When a Na_{V} center in tetragonal IrV (sublattice concentration 1/16) is calculated with r2SCAN, the density of states within about 0.4 eV of the Fermi level is 1.026 states/eV per atom.
We ran PBEsol+U on tetragonal HfTi₂ZrO₈ (hafnium titanium zirconium oxide) (space group I4̄, #82) and found that its volume is 10.6 Å³ per atom.